Within PBEsol ΔSCF on r2SCAN+rVV10 geometries, a surface Ru atom (bonded to 6 Al and 4 Ru, and to 2 C of the adsorbate; 0.2 Å above the adsorbate-free surface's top heavy atom) beside intact adsorbed tricarbonyl(2,3-dimethylbutadiene)ruthenium on pristine RuAl (110) facet (at a coverage of 1.00/nm²) (remark: its lab check passed, but had no case like this; at best metastable, as a reacted form is lower) is found to have a Ru 3d5/2 relative binding energy (substrate line set to zero) of 0.55 eV.